- InGaZnO4 (R3m) containing 1.4×10²¹ cm⁻³ of Mn_Zn defects (11.1% of Zn sites), Ga and Zn on separate crystal planes, periodically arranged neutral dopants, cell fixed to the undoped r2SCAN one, spin-orbit interaction omitted: LAK on r2SCAN geometries (remark: not checked against measurements; the valence band edge is ill-defined) calculated mean energy of the second-lowest majority-spin Mn d level in the gap (above the valence band edge) 1.25 eV, calculated bottom of the second-lowest majority-spin Mn d level in the gap (above the valence band edge) 1.22 eV, calculated top of the second-lowest majority-spin Mn d level in the gap (above the valence band edge) 1.31 eV, filling of the second-lowest majority-spin Mn d level in the gap 100 %, share on Mn of the second-lowest majority-spin Mn d level in the gap 70 %